Calculated properties

trigonal Y2UO6 (space group No. 164) was studied in PET-OMat, on slabs that it relaxed and DFT didn't, where its mean surface energy γ of the equilibrium morphology, with slab geometries optimised by an ML potential alone equals 0.70 J/m^2, its area fraction of the dominant facet family in the Wulff shape (slabs relaxed by MLIP only) equals 88 %, its flatness of the equilibrium crystal shape from slabs relaxed only with a machine-learned interatomic potential equals 1, its elongation of the equilibrium crystal shape from slabs relaxed only with a machine-learning interatomic potential equals 1.4 and its Wulff shape sphericity from slabs relaxed only with a machine-learned potential equals 0.82.
monoclinic YTiNbO6 (space group No. 8) was studied in PET-OMat, on slabs that it relaxed and DFT didn't, where its mean surface energy γ of the equilibrium morphology, with slab geometries optimised by an ML potential alone equals 0.85 J/m^2, its area fraction of the dominant facet family in the Wulff shape (slabs relaxed by MLIP only) equals 30 %, its flatness of the equilibrium crystal shape from slabs relaxed only with a machine-learned interatomic potential equals 1.04, its elongation of the equilibrium crystal shape from slabs relaxed only with a machine-learning interatomic potential equals 1.51 and its Wulff shape sphericity from slabs relaxed only with a machine-learned potential equals 0.89.
tetragonal BaZrN2 (space group No. 129) was studied in PET-OMat, on slabs that it relaxed and DFT didn't, where its mean surface energy γ of the equilibrium morphology, with slab geometries optimised by an ML potential alone equals 0.74 J/m^2, its area fraction of the dominant facet family in the Wulff shape (slabs relaxed by MLIP only) equals 44 %, its flatness of the equilibrium crystal shape from slabs relaxed only with a machine-learned interatomic potential equals 1.75, its elongation of the equilibrium crystal shape from slabs relaxed only with a machine-learning interatomic potential equals 1 and its Wulff shape sphericity from slabs relaxed only with a machine-learned potential equals 0.85.